ωB97X-D3(BJ) predicts that the TiHF3···H2 precursor complex on the gas-phase protolysis pathway to TiH2F2 + HF (calculated as a singlet) has a H-F bond distance (bond that forms during the reaction) of 2.68 Å and a H–F Mayer BO (bond made in the reaction) of 0.00.